AsSbSTe2 (R3m) / r2SCAN / electron effective mass: 0.16 m_e
Ti2BiAlO6 (P4/mmm), at 10 GPa / r2SCAN / average DOS within approximately ±0.2 eV of the Fermi level: 0.072 states/eV per atom